DFT-r2SCAN run on YAG (YAG) (Ia-3d, no. 230), interstitial argon atom (Ar_i) (remark: the guest may have taken a host atom's site; this charge state isn't settled) finished: Bader charge of the Ar atom (defect charge +3) = -0.06 e
DFT-HSE06 run on zinc-blende SiGe, interstitial vanadium atom, an ordered alloy, charge +1, spin 2, about Td symmetry, nucleus: Si with 4 Ge at 2.38 to 2.46 Å and 1 V at 2.51 Å, 2.51 Å from the atom with the most spin, mean of 4 alike (remark: the ground state is unsure; a mean over unlike nuclei or directions; the isotropic part lacks core polarization) finished: isotropic ²⁹Si hyperfine coupling a = 11.6 MHz, axial ²⁹Si hyperfine coupling b (A∥ = a + 2b) = 0.18 MHz
DFT-r2SCAN run on amorphous InGaZnO4 of low density (4.75 g/cm³), O atom (bonded to 2 In and 1 Zn; 3.24 Å from the defect) at two interstitial H from a split H2 (charge 0; as one H on metal and a hydroxyl; the metals nearest to either H are In at 1.7 Å, Zn at 2.4 Å, Zn at 2.4 Å, In at 2.8 Å and Zn at 3.4 Å) (remark: not checked against measurements; a learned potential made the glass; the structure isn't a minimum in HSE06; with the core hole its sign may differ) finished: initial-state O 1s binding-energy shift (relative to its element's mean in the defect-free film) = -0.62 eV, initial-state O 1s binding-energy shift (relative to the same atom without the defect) = -0.15 eV
PBEsol (partly with r2SCAN force constants) + T-matrix and Boltzmann transport run on cubic boron arsenide, interstitial tungsten atom (W_i), neutral charge state (remark: the same calculation in r2SCAN missed its lab check; rough, as it's largely extrapolated to long waves; from a small supercell, whose images affect the defect strongly; the force constants are rough) finished: lattice thermal conductivity at 300 K (1e21 defects/cm³) = 23.4 W/(m K)
r2SCAN+rVV10//rev-vdW-DF2 run on decomposition of surface-bound H2O to surface-bound OH and H on Mo(110) with 1.8 coadsorbed CH2CHCHCH2 per nm², 1.12 nm² surface supercell (remark: the same calculation in rev-vdW-DF2 missed its lab check on clean surfaces' barriers; the layer has a lower arrangement that the search missed; any barrier to entering the layer is left out) finished: energy of the transition state relative to the gas-phase reactant = -0.38 eV
DD-PBE0 on HSE06 geometries run on h-boron nitride, vacancy–carbon complex (VB–CB), at the measured lattice, charge -1, spin 1/2, about Cs symmetry, nucleus: B with 3 N at 1.39 to 1.50 Å, 1.39 Å from the atom with the most spin finished: isotropic ¹¹B hyperfine coupling a = 5.04 MHz, axial ¹¹B hyperfine coupling b (A∥ = a + 2b) = 5.39 MHz, quadrupole coupling eQVzz/h of ¹¹B = 3.27 MHz, net spin on the atom (in its Voronoi cell) = 0.009 electrons
LAK on r2SCAN geometries run on amorphous indium gallium zinc oxide with an atomic ratio of In:Ga:Zn = 2:1:3, Zn atom (bonded to 4 O; to 5 O without the defect; 3.64 Å from the defect) at interstitial H (charge -1; as H on metal; nearest metals Zn at 1.7 Å, Zn at 1.8 Å, Zn at 1.9 Å, Ga at 3.5 Å and In at 3.5 Å) (remark: such values missed their lab check; a learned potential made the glass; usually not the lowest form at this charge; includes a lasting rearrangement of the glass) finished: quadrupole coupling C_Q of ⁶⁷Zn = -22.1 MHz
HISS run on oxygen interstitial defect in amorphous In-Ga-Zn oxide of metal composition In:Ga:Zn = 4:1:1, at a site where it rests at charge 0 as a peroxide ion, with O bonded to Zn at 2.08 Å, In at 2.16 Å, and O bonded to In at 2.18 Å, In at 2.31 Å, Zn at 2.36 Å (remark: a learned potential made the glass; not checked against measurements, and a related check on crystals missed; one site in one model) finished: transition level below conduction band (0/-2) = 0.96 eV
r2SCAN+rVV10 on rev-vdW-DF2 geometries run on clean Ta(110) single-crystal surface, ordered monolayer of the thiol C6HF5S (R-SH → RS* + ½ H2, R = pentafluorophenyl) (remark: not checked against measurements; a small difference, which magnifies errors; at one density or more, a packing with broken molecules is lower, so the layer may not last; at one density or more, a ring has leant over, and binds through its carbons) finished: reaction energy per added molecule (on going from 3.26 to 3.72 per nm², negative if favourable) = 0.2 eV
HISS + transition-state theory with r2SCAN prefactors run on an O vacancy in amorphous In-Ga oxide (In:Ga = 3:1), 180-atom sample no. 4 (remark: a learned potential made the glass; not checked against measurements; corrected for the glass's own relaxation; a lower path may be missing) finished: log10 of the defect's diffusivity in cm²/s (charge +2, at 100 °C) = -19.5
HSE06 on r2SCAN geometries run on amorphous In-Ga-Zn oxide (In:Ga:Zn = 1:3:2), metal atom (of those within 4 Å) whose 1s level changes most at interstitial H (charge +1) (remark: such values missed their lab check; a learned potential made the glass; some sites include a lasting rearrangement of the glass) finished: size of the quadrupole coupling C_Q of ⁷¹Ga (highest of 15 sites where that is Ga) = 36.7 MHz, scatter (1σ) of the size of the quadrupole coupling C_Q of ⁷¹Ga (over 15 sites where that is Ga) = 8.1 MHz
r2SCAN+rVV10//rev-vdW-DF2 run on CH3C(CH)OH* → CH3C(CH)O* + H* on Al/Ru-terminated RuAl(110) (remark: not checked against measurements; the slab's lower magnetic state isn't used) finished: reaction energy (each species adsorbed separately) = -1.03 eV
HSE06-D3(BJ)//r2SCAN+rVV10 run on (101)-oriented alpha-cristobalite SiO2 with a silanol number of 4.9 OH/nm2 (all single silanols), reaction Mg-O-H* + Ti(OMe)4 → Mg-O-Ti(OMe)3* + MeOH (next cycle's ligand exchange; following O-H* + MgCp2 → O-Mg(C5H5)* + CpH and then O-Mg(C5H5)* + H2O → O-Mg(OH)* + CpH; the grafted Mg is bonded to two O and one OH of the surface), 1.63 nm² surface cell (remark: the starting surface has a lower form) finished: lowest unoccupied level of the slab (after the step, with any gaseous product gone, relative to vacuum) = -1.58 eV
DFT-r2SCAN run on hexagonal hafnium diboride (HfB2) (P6/mmm, no. 191), V_Hf–C complex (remark: not checked against measurements) finished: log10 of the vacancies per host atom needed to trap half of the C (100 °C) = -17.5, log10 of the vacancies per host atom needed to trap half of the C (400 °C) = -10.4, log10 of the vacancies per host atom needed to trap half of the C (800 °C) = -7.1
harmonic transition-state theory on RPBE//rev-vdW-DF2 run on CH3CH2CH2C* → CH3CH2CHC* + H* on θ-CuAl2(101) (Al/Cu-terminated) finished: log10 of the forward rate constant in s⁻¹ (200 °C) = 3.3, log10 of the forward rate constant in s⁻¹ (300 °C) = 4.9, log10 of the forward rate constant in s⁻¹ (400 °C) = 6.1, log10 of the backward rate constant in s⁻¹ (300 °C, per site at unit coverages) = 4.3
HSE06 ΔSCF on r2SCAN geometries run on amorphous In2O3, O atom (neighbours In at 2.08 Å (which has 5 O), In at 2.16 Å (6 O), In at 2.20 Å (4 O), In at 2.24 Å (5 O); 2.52 Å from the defect) at interstitial H (charge -1; as H on metal; nearest metals In at 1.9 Å, In at 2.0 Å, In at 2.9 Å, In at 3.3 Å and In at 3.4 Å) (remark: not checked against measurements; a learned potential made the glass; the structure isn't a minimum in HSE06; usually not the lowest form at this charge; without the cell's charged background, about 0.2 eV higher per unit of positive charge) finished: core-level O 1s binding-energy shift (relative to its element's mean in the defect-free film) = 0.14 eV
DFT-r2SCAN run on ruthenium (Ru) (P63/mmc, no. 194), ordered substitutional alloy with Ga occupying 1/16 of the Ru sites, cell formula Ru15Ga, SG P-6m2, charge 0, tensile axis [0001], other σij = 0 (remark: run without spin, though a magnetic state lies lower at the highest stress) finished: true tensile stress (at 1% tensile strain) = 4.79 GPa, true tensile stress (at 2.5% tensile strain) = 11.5 GPa, true tensile stress (at 5% tensile strain) = 21.1 GPa, true tensile stress (at 7.5% tensile strain) = 28.3 GPa, true tensile stress (at 10% tensile strain) = 31.9 GPa, true tensile stress (at 12.5% tensile strain) = 31.9 GPa
RPBE at r2SCAN's lattice run on zinc-blende GaP (F-43m), vacancy of Ga next to interstitial H, charge -2, C3v symmetry finished: bond length H-P (at the defect, 64-site cell, one k-point) = 1.426 Å
PBEsol (partly with r2SCAN force constants) + T-matrix run on gallium antimonide (GaSb), hydrogen substituting for antimony (HSb), charge state -2, H relaxed off-center, resembling an interstitial–vacancy pair (remark: not checked against measurements; the defect's scattering is probably a little low; a charged defect's resonance can depend on the cell's size; from a small supercell, whose images affect the defect strongly; the host's gap nearly or wholly closes in this functional; rough, as an atom is too loosely held to be harmonic) finished: lowest resonant phonon-scattering frequency (sharp or broad, from the scattering phase shifts) = 0.53 THz
RPBE on rescaled r2SCAN geometries run on additional H atom in a-Ru80P20, highest transition state along the easiest infinite diffusion path in a single cell, Ru neighbor distances 1.70/1.72/1.82 Å, no ZPVE (remark: the same calculation in r2SCAN missed its lab check on diffusion barriers; for H in metallic glasses such barriers are mostly above the measured ones; a learned potential made the glass) finished: activation energy of permeation (per atom, from H2 gas) = 0.69 eV, activation energy of diffusion = 0.63 eV
rev-vdW-DF2 on r2SCAN+rVV10 geometries run on one In atom on free-standing monolayer 1H-MoS2 with two S vacancies, one in each face and as close as they can be, at 6% biaxial tension (remark: the same calculation in r2SCAN+rVV10 missed its lab check) finished: binding energy (at its deepest site, against the free atom, positive if bound) = 2.64 eV, energy relative to an adatom on the pristine sheet (at its deepest site) = -0.54 eV
DFT-r2SCAN run on P at the Σ13 (510)[001] symmetric tilt grain boundary in fcc Cu, substituting for Cu, 1.02 solute atoms per nm² finished: shortest P-Cu distance = 2.26 Å, Bader charge of the P solute = -0.56 e, expansion normal to the boundary, relative to the clean one = -0.02 Å
DFT-r2SCAN run on 4H-silicon carbide, chlorine–arsenic complex (ClC–AsSi), hexagonal-site C plus hexagonal-site Si, spin moment 0 μB at q = 0, 1 μB at q = -1 (remark: a lower electronic state was found; depends on the cell's size; one charge would lose its carrier to a band; such values missed their lab check) finished: relaxation energy (charge 0, from the geometry of charge -1) = 0.57 eV, Huang Rhys factor (charge 0, from the geometry of charge -1) = 10, effective phonon energy (charge 0, along the 0/-1 configuration coordinate) = 52 meV, relaxation energy (charge -1, from the geometry of charge 0) = 0.42 eV, Huang Rhys factor (charge -1, from the geometry of charge 0) = 8.0, effective phonon energy (charge -1, along the 0/-1 configuration coordinate) = 45 meV
HISS run on interstitial H in amorphous In-Sn-Zn oxide (In:Sn:Zn = 4:1:1), mean over sites (remark: a learned potential made the glass; not checked against measurements) finished: lowest single-hop barrier (charge +1, the proton moves to another O) = 0.64 eV
RPBE run on interstitial O at the tetragonal MoSi2(110)/N-terminated TiN(111) interface, solute coverage 1 atom per 0.71 nm², 4:9 coincidence cell, 0.1° rotation, TiN strained 0.9% and 0.6% (remark: the same calculation in r2SCAN missed its lab check; an idealized interface, with no sites tried inside the TiN; the fracture surfaces are metastable) finished: Rice-Wang change in the work of separation per solute atom (negative if embrittling) (solute on the MoSi2 fracture surface) = -2.37 eV
ωB97M-V/SMD//B3LYP-D4 run on wet-etch step in which HF in water breaks the Si-O bond of the SiO2 cluster model SiF3-OSiH3, 4 additional explicit water molecules, 1 M etchant, associative mechanism (remark: this method missed its lab check) finished: gas-phase electronic part of the Gibbs energy barrier at 25 °C = -8.6 kJ/mol, continuum solvation part of the Gibbs energy barrier at 25 °C = 39.7 kJ/mol, zero-point part of the Gibbs energy barrier at 25 °C = -3.4 kJ/mol, thermal enthalpy part of the Gibbs energy barrier at 25 °C = -0.7 kJ/mol, entropic (-TΔS) part of the Gibbs energy barrier at 25 °C = -0.3 kJ/mol
r2SCAN+rVV10 run on wurtzite Al0.86Sc0.14N(0001) thin film sandwiched between MoSi2(110) electrodes under short-circuit conditions, 8 cation planes thick, ordered alloy with zigzag chains of the rarer cation, tetragonal MoSi2 strained to fit the film, abrupt single-domain model, at the interface that the polarization points away from (remark: not checked against measurements; the electrode is strained by up to 7.5%; an electrode reconstructed) finished: areal density of contacts from the film's Sc to the electrode's Si = 4.9 per nm², shortest length of contacts from the film's Sc to the electrode's Si = 2.73 Å, mean length of contacts from the film's Sc to the electrode's Si = 2.99 Å, areal density of contacts from the film's Al to the electrode's Mo = 6.6 per nm², shortest length of contacts from the film's Al to the electrode's Mo = 2.83 Å, mean length of contacts from the film's Al to the electrode's Mo = 3.13 Å
LAK on r2SCAN geometries run on 3C-SiC (F-43m) with O on 3.12% of the C sites (1.5×10²¹ cm⁻³), periodic array of neutral dopants, at the undoped r2SCAN lattice, site symmetry 3m, no spin-orbit coupling (remark: not checked against measurements; another form is close in energy, and other methods may prefer it) finished: shift of the valence band edge on doping (aligned at the host's cores) = -0.126 eV, spectral weight kept by the valence band edge = 95 %, share of the valence band edge on O = 0.9 %, shift of the conduction band edge on doping (aligned at the host's cores) = -0.176 eV, spectral weight kept by the conduction band edge = 96 %, share of the conduction band edge on O = 1.5 %
r2SCAN+rVV10 run on cation–anion codoped Pca2₁ ZrO2 (Y on 3.12% of cation sites, H on 1.56% of anion sites), zero stress, one Zr31YO63H special quasirandom structure (SQS) finished: effective coordination number of Y = 6.9, mean bond length of Y = 2.253 Å, effective coordination number of Zr = 6.7, mean bond length of Zr = 2.146 Å, effective coordination number of O = 3.4, mean bond length of O = 2.146 Å
B3LYP-D4/C-PCM run on first transition state in the aqueous cleavage of the Si-Si bond of SiH(OSiH3)(SiH3)-SiH3 (a cluster model of silicon's native oxide) by OH⁻ with N(CH3)4⁺, 3 further explicit waters, etchant at 1 mol/L, its parts already together, associative path; at this point: Si-O forms and H transfer finished: Si-Si distance (bond to the leaving group) = 2.341 Å, magnitude of the imaginary frequency = 484 cm-1, Si-O distance (forming bond) = 2.566 Å, angle between the forming bond and the bond to the leaving group = 77 degrees
DD-PBE0 on HSE06 geometries run on diamond (carbon), substitutional iridium impurity (IrC), charge 0, spin 1/2, about C3v symmetry, nucleus: Ir with 12 C at 1.84 to 2.58 Å, part of the defect and with the most spin (remark: transition-metal guests' couplings missed their lab check; much of the isotropic part may be the PAW potential's error; the PAW potential made test molecules' isotropic parts too large; the orbital term is left out, and may be large; the isotropic part lacks core polarization) finished: isotropic ¹⁹³Ir hyperfine coupling a = 5.84 MHz
collision-limit rate theory on PW6B95-D3(BJ)//ωB97X-D3(BJ) run on gas-phase protolysis Ni(tmeda)ClF + HF → Ni(tmeda)F2 + HCl, tmeda: tetramethylethylenediamine (remark: the same calculation in ωB97M-V missed its lab check on rates; no saddle was found, and the real rate may be far lower) finished: log10 of an upper bound on the rate constant in cm³ molecule⁻¹ s⁻¹ (100 °C, high-pressure limit) = -17.5, log10 of an upper bound on the rate constant in cm³ molecule⁻¹ s⁻¹ (200 °C, high-pressure limit) = -15.7, log10 of an upper bound on the rate constant in cm³ molecule⁻¹ s⁻¹ (300 °C, high-pressure limit) = -14.5, log10 of an upper bound on the rate constant in cm³ molecule⁻¹ s⁻¹ (400 °C, high-pressure limit) = -13.7